| formula | symmetry | system | method | remark | result |
|---|---|---|---|---|---|
| amorphous InGaZnO4 (cooled at 3 K/ps) | - | O atom (bonded to 1 In and 2 Zn; 1.83 Å from the defect) at an O vacancy (charge +2; the missing O was bonded to 2 In, 1 Ga and 1 Zn; nearest metals In at 2.4 Å, In at 2.5 Å, Zn at 2.5 Å, Ga at 2.9 Å and Ga at 3.4 Å) | r²SCAN | such values missed their lab check; a learned potential made the glass | quadrupole coupling C_Q of ¹⁷O 5.54 MHz; field-gradient asymmetry η 0.82 |
| third transition state in the aqueous cleavage of the Si-O bond of SiF3-OSi(OH)3 (a cluster model of SiO2) by water (helped by H2SO4) | - | 3 further explicit waters, etchant at 1 mol/L, its parts already together, associative path; at this point: H transfer | ωB97M-V/SMD//B3LYP-D4 | - | Si-O Wiberg bond order (bond to the leaving group) 0.44; intrinsic atomic orbital charge on the central Si 2.04 e; intrinsic atomic orbital charge on the leaving O -0.91 e |
| aqueous-phase ligand exchange [Cu(H₂O)₆]²⁺ + C₂H₃O₂⁻ → [Cu(C₂H₃O₂)(H₂O)₅]⁺ + H₂O | - | ligand, in any protonation state: acetate | LC-ωPBE-D3(BJ)/SMD//B3LYP-D4 with no outer waters | the same calculation in ωB97M-V/SMD missed its lab check; the method's mean absolute error on like measurements is 8.8 log units | log10 of the binding constant at 25 °C 10.6 |
| NiAl (110) surface, bare before adsorption, with 17.3 × 10¹⁴ N atoms/cm² adsorbed | - | 0.92 nm² supercell | r2SCAN+rVV10 | a rebuilt layer, which a real surface needn't reach; from a provisional projection | mean N-Ni ICOHP (added N bonded to 3 Al and 2 Ni, with at least one of those over 0.6 Å above it) -2.43 eV; mean N-Ni bond order ICOBI (added N bonded to 3 Al and 2 Ni, with at least one of those over 0.6 Å above it) 0.34; mean N-Al ICOHP (added N bonded to 3 Al and 2 Ni, with at least one of those over 0.6 Å above it) -4.80 eV; mean N-Al bond order ICOBI (added N bonded to 3 Al and 2 Ni, with at least one of those over 0.6 Å above it) 0.50 |
| N vacancy close to the SiO₂/GaN interface for the two polar orientations of GaN | - | 5.9-Å depth in GaN relative to interface 2, (0001̄) (N-polar) GaN face adjoining SiO₂, bonded to 4 Ga atoms | HISS | one site in one model; not converged with the cell's size; an unsure charge correction; the same calculation in HSE06 missed its lab check | transition level above valence band of GaN (+3/+1) 0.98 eV |
| monoclinic Al₇BN₈ | Cm, No. 8 | hafnium replacing aluminum (HfAl), ordered alloy, Wyckoff position 4b, coordinated by 4 N at an average distance of 1.90 Å | r2SCAN with HSE06 band edges | a lower state may be missing; spin-orbit coupling matters here, and is left out; less sure for a partly filled d or f shell; the host's gap may be too narrow; this method missed its lab check | transition level above valence band (+1/0) 3.84 eV; transition level below conduction band (+1/0) 1.24 eV; transition level above valence band (0/-1) 4.26 eV; transition level below conduction band (0/-1) 0.83 eV |
| hexagonal LaGaBi₂ | P6/mmm, No. 191 | r2SCAN-optimized geometry | HSE | without dispersion, so weakly bound layers or chains may lie too far apart | product ρλ of resistivity and mean free path (constant mean free path, along a) 50.3 ×10⁻¹⁶ Ω m²; product ρλ of resistivity and mean free path (constant mean free path, along c) 19.5 ×10⁻¹⁶ Ω m²; product ρλ of resistivity and mean free path (constant mean free path, from the conductivity's mean over directions) 32.9 ×10⁻¹⁶ Ω m² |
| dissociation NiCl* → Ni* + Cl* on Ni/Si-terminated NiSi(111) | - | - | rev-vdW-DF2 | this method puts whole depositions too far uphill | reaction energy (each species adsorbed separately) -0.16 eV |
| W(CO)₆ adsorption on Ge(100)-2×1 with a single Cl on each atom of every dimer | - | molecular adsorption, coverage 0.78 nm⁻² | RPBE-D3//r2SCAN+rVV10 | not checked against measurements | adsorption energy (negative if bound) -0.32 eV |
| (Sc, Sb) co-doped rutile TiO₂ with 1 Sc and 1 Sb on Ti sites in 8 formula units | - | most stable of the configurations tested, unstressed C2/m structure | r2SCAN+rVV10 | not checked against measurements | mean bond length of Ti 1.951 Å; shortest bond of Ti 1.852 Å; effective coordination number of Ti 5.8; largest displacement of Ti from its ideal site 0.11 Å; mean bond length of Sb 1.988 Å; shortest bond of Sb 1.977 Å |
| the gas-phase reaction ZrF4 + H2S → ZrF3(SH) + HF | - | - | PBE0-D3(BJ) | not checked against measurements; the saddle lies below the separated products; the barrier from the reactants' complex may be much higher | activation enthalpy at 298 K (one step, from separated reactants) 44.0 kJ/mol; activation entropy at 298 K and 1 bar (one step, from separated reactants) -132 J/(mol K) |
| an intermediate of the gas-phase protolysis Pt(MeCp)(CH3)3 + HCl → Pt(MeCp)(CH3)2Cl + CH4 | - | singlet, whose only reacting bonds are the old Pt-C and the new H-C | ωB97X-D3(BJ) | - | H-C distance (bond that the reaction forms) 1.16 Å; H-C Mayer bond order (bond that the reaction forms) 0.71 |
| Sr₅Ti₄O₁₃ member of the Ruddlesden-Popper homologous series | - | (001) film clamped to the lattice of SrRuO3, space group Cc, the ideal Ruddlesden-Popper cell's axes a ≤ b, single domain at 0 K and fixed strain | GGA-PBEsol | the same calculation in r2SCAN+rVV10 missed its lab check; functionals disagree on whether it's polar; the cell is polar, so this may be a frozen ferroelectric's response; its symmetry isn't settled; r2SCAN+rVV10 missed a lab check of how strain shifts anatase's soft mode | polarization induced by 1 MV/cm (normal to the film, in the softer sense) 4.28 μC/cm²; energy density stored at 1 MV/cm (normal to the film, in the softer sense) 2.10 J/cm³ |
| Si dangling bond back-bonded to three C atoms near the SiO₂/4H-SiC(11̄00) interface | - | 0.3 Å into the 4H-SiC from interface 2, total charge 0, reaction: Si• + H2 → Si-H + H | r²SCAN | one path at one site in one model; the end was held apart, and is no minimum; a doubtful saddle; no saddle lies above both ends; only H's modes are counted; the same calculation in HSE06 missed its lab check | zero-point correction to the forward barrier (with hydrogen) -0.081 eV; zero-point correction to the forward barrier (with deuterium) -0.058 eV; zero-point correction to the reverse barrier (with hydrogen) 0.000 eV; zero-point correction to the reverse barrier (with deuterium) 0.000 eV; zero-point correction to the reaction energy (with hydrogen) -0.081 eV; zero-point correction to the reaction energy (with deuterium) -0.058 eV |
| bixbyite In2O3 | Ia-3 | Ag on In's site, charge 0, on the In site with 6 O at 2.13 to 2.23 Å, atom: O with 3 In at 2.06 to 2.13 Å and 1 Ag at 2.53 Å, 2.5 Å from the defect | r²SCAN | - | Bader charge of O (ground state) -1.26 e; change in the Bader charge of O (from the perfect crystal) 0.03 e |
| gaseous Cu(acac)(OH2) | - | name: (acetylacetonato)(aqua)copper | binary-encounter-Bethe (BEB) theory on Hartree-Fock orbitals with an ωB97M-V threshold | not checked against measurements; its ionization threshold is unsure; Hartree-Fock's electronic state may differ from DFT's | peak total electron-impact ionization cross section 19.1 Å²; electron energy at the peak of the ionization cross section 92 eV |
| pristine cobalt (0001) substrate | - | Cl atom (bonded to Mo) of intact adsorbed MoO2Cl2, coverage = 1.19/nm2 | r2SCAN on r2SCAN+rVV10 geometries | partly dissociated, with a bond stretched by over 18%; at best metastable, as a reacted form is lower | Bader charge of Cl (ground state) -0.53 e; Bader charge of Cl (with the core hole, counting its charge) 0.04 e; adsorbate's gain of Bader electrons with the core hole (which overstates the charge transfer) 0.77 |
| gas-phase electron-impact dissociative ionization MoOI₂ + e⁻ → O⁺ + MoI₂ + 2e⁻ | - | - | PBE0-D3(BJ)//ωB97X-D3(BJ) | not checked against measurements | thermochemical threshold energy at 0 K 20.19 eV |
| an intermediate of the gas-phase ligand exchange TiCpCl3 + BH3 → TiHCpCl2 + BH2Cl | - | singlet, with both the old and the new bonds | ωB97X-D3(BJ) | - | entropy at 298 K and 1 bar relative to the separated reactants -167.8 J/(mol K); Ti-B distance (additional bond between the two reactants) 2.63 Å; Ti-B Mayer bond order (additional bond between the two reactants) 0.23; total Hirshfeld charge on the first reactant's atoms 0.21 e |
| intermediate of the gas-phase silylation Rh(acac)(cod) + SiH4 → Rh(SiH3)(cod) + Hacac | - | singlet, whose only reacting bonds are the old Rh-O and the new Rh-Si; Hacac: acetylacetone (enol), acac: acetylacetonate, cod: 1,5-cyclooctadiene | ωB97X-D3(BJ) | - | H-O distance (bond that the reaction forms) 2.62 Å; H-O Mayer bond order (bond that the reaction forms) 0.00 |
| Au adatom on free-standing 1H-MoS₂ monolayer with a MoS_3 vacancy cut from the upper face, one Mo removed with three of its S neighbours | - | adsorption geometry, approach from the underside | r2SCAN+rVV10 | this method missed its lab check | height above the sheet's mid-plane -1.91 Å |
| *Al(CH₃CH(CH₂)CH₃)3Cl → *Al(CH₃CH(CH₂)CH₃)2Cl + *CH₃CH(CH₂)CH₃ on Al₃Ta(110) (Al-terminated) | - | - | rev-vdW-DF2 | this method missed its lab check; an earlier saddle may be higher; only an estimate, as no saddle converged; further bonds break past the saddle | activation barrier from the adsorbed reactant 0.45 eV |
| the reaction RhF6* + AlI2* → RhF5* + AlFI2* on Al/Rh-terminated RhAl(110) | - | - | rev-vdW-DF2 | this method puts whole depositions too far uphill; a pose with a barely broken bond is lower; a bond is so stretched that an adsorbate may be little more than its pieces | reaction energy (each species adsorbed separately) -4.60 eV |
| bare Cu(111) | - | Si atom (bonded to 2 H, and to 2 Cu of the surface) of intact adsorbed SiH2I2, coverage 1.14 per nm² | RPBE ΔSCF on r2SCAN+rVV10 geometries | not checked against measurements; partly dissociated, with a bond stretched by over 18%; at best metastable, as a reacted form is lower | core-level Si 2p3/2 binding-energy shift (relative to Si bonded to 2 H and 2 I in gaseous SiH2I2, after adding the adsorbate-free surface's work function) -3.05 eV |